With DFT-r2SCAN, we obtain for Li₂MgTi₂N₄ (R3̄m) a crystal density of 3.81 g/cm^3, an energy relative to competing phases of 14 meV atom⁻¹ and a cohesion energy of 5.09 eV atom⁻¹.